DFT results

compound; symmetry; case; functional; remark; surface energy [J/m^2]; lab value
LiAg2Ga; Fm-3m; (110) surface, 4.4 Å film; PET-MAD-S 1.6 (machine-learned potential); -; 0.75; -
Zr2N2O; Pnma; (001) surface, 16.8 Å film; PET-MAD-S 1.6 (machine-learned potential); -; 2.21; -
(001) MoSi2-type AlAu2 surface; I4/mmm; thickness t = 17.4 Å; DFT (PBEsol); -; 1.50; -
(0001) dhcp Co surface; -; thickness t = 14.1 Å; MACE-MPA-0 (machine-learned potential); -; 2.24; Co (phase not stated): mean surface energy = 1.95 J/m² (at melting point)
(001) cubic In surface; Im-3m; thickness t = 17.1 Å; r2SCAN meta-GGA; doubtful: it includes the strain energy of another functional's geometry; 0.40; In (I4/mmm): mean surface energy = 0.6 J/m²
(111) fcc Ni surface; -; thickness t = 5.9 Å; DFT (PBE); doubtful: it includes the strain energy of another functional's geometry; 1.90; Ni (Fm-3m): mean surface energy = 1.73 J/m²
(11-20) rhombohedral GaLiS2 surface; R3m; thickness t = 9.0 Å; DFT (PBE); -; 0.21; -
(11-20) NiAs-type CuSn surface; P63/mmc; thickness t = 8.2 Å; DFT (PBEsol); -; 1.00; -
(010) orthorhombic GeNiTi surface; Pnma; thickness t = 3.7 Å; DFT (PBE); doubtful: it includes the strain energy of another functional's geometry; 1.89; -
(001) monoclinic La2O6S surface; C2/c; thickness t = 11.9 Å; DFT (PBE); doubtful: it includes the strain energy of another functional's geometry; 0.83; -
(001) orthorhombic O2Ti surface; Pnma; thickness t = 9.1 Å; Buckingham (force field); -; 0.74; O2Ti (rutile, P42/mnm): mean surface energy = 2.2 J/m² (calorimetry)
(110) tetragonal CoNiSiSn surface; P4mm; thickness t = 4.5 Å; PET-OMat-S (machine-learned potential); -; 0.78; -